Simulation summary

formula  symmetry  method  result  measured
Sn2TaSe2  Fmm2, orthorhombic  rev-vdW-DF2  ρ 7.88 g cm⁻³; decomposition energy ΔEd (compound minus competing phases) 44 meV atom⁻¹; density of states at the Fermi level 0.49 per eV per atom  -
Sn3P4  P-43m, cubic  r2SCAN+rVV10  ρ 4.58 g cm⁻³; decomposition energy ΔEd (compound minus competing phases) 90 meV atom⁻¹; E_coh 3.47 eV atom⁻¹  -
ZrSBr  F-43m, cubic  r2SCAN  ρ 4.35 g cm⁻³; E_coh 5.02 eV atom⁻¹  -
SnBi3Sb6  R3m, rhombohedral  r2SCAN+rVV10  ρ 7.66 g cm⁻³; decomposition energy ΔEd (compound minus competing phases) 17 meV atom⁻¹; E_coh 2.78 eV atom⁻¹; density of states at the Fermi level 0.30 per eV per atom  -
Cu2TaNbO6  C2/m, monoclinic  r2SCAN+U  ρ 5.98 g cm⁻³; decomposition energy ΔEd (compound minus competing phases) 30 meV atom⁻¹  -
Ca4ScN3  R-3m  r2SCAN  ρ 2.57 g cm⁻³; decomposition energy ΔEd (compound minus competing phases) 72 meV atom⁻¹; E_coh 4.49 eV atom⁻¹; density of states at the Fermi level 0.18 per eV per atom  -
Ba8Fe7GaSi4O28  P1, triclinic  r2SCAN+U  ρ 4.72 g cm⁻³; decomposition energy ΔEd (compound minus competing phases) 18 meV atom⁻¹  -
CaB2C2  I4/mcm, tetragonal  r2SCAN  ρ 2.70 g cm⁻³; decomposition energy ΔEd (compound minus competing phases) -71 meV atom⁻¹; E_coh 6.37 eV atom⁻¹  -
Sc3Ti5C8  R-3m, rhombohedral  r2SCAN  ρ 4.44 g cm⁻³; decomposition energy ΔEd (compound minus competing phases) 126 meV atom⁻¹; E_coh 6.74 eV atom⁻¹; density of states at the Fermi level 0.35 per eV per atom  -
Rb2PtAs2  Cmcm, orthorhombic  r2SCAN+rVV10  ρ 5.72 g cm⁻³; decomposition energy ΔEd (compound minus competing phases) -10 meV atom⁻¹; E_coh 3.37 eV atom⁻¹  -
chalcopyrite zinc tin diphosphide  I-42d, tetragonal  r2SCAN  ρ 4.52 g cm⁻³; decomposition energy ΔEd (compound minus competing phases) -26 meV atom⁻¹; E_coh 3.15 eV atom⁻¹  density = 4.52 g/cm³ (chalcopyrite, 298 K, X-ray)
magnesium germanium diphosphide  I-42d, tetragonal  r2SCAN  ρ 2.99 g cm⁻³; decomposition energy ΔEd (compound minus competing phases) 5 meV atom⁻¹; E_coh 3.50 eV atom⁻¹  MgGeP2 (sphalerite, F-43m): density = 2.92 g/cm³ (298 K, X-ray)